Computed values

crystal  symmetry  functional  electrons per atom (filled shells, Cs 5p)  band centre from the valence band top (filled shells, Cs 5p) [eV]  electrons per atom (filled shells, K 3p)  band centre from the valence band top (filled shells, K 3p) [eV]  electrons per atom (filled shells, Mn 3d)  band centre from the valence band top (filled shells, Mn 3d) [eV]
Cs₂KMn(CN)₆  No. 14  r2SCAN  6.0  -7.77  6.0  -12.30  5.5  -3.04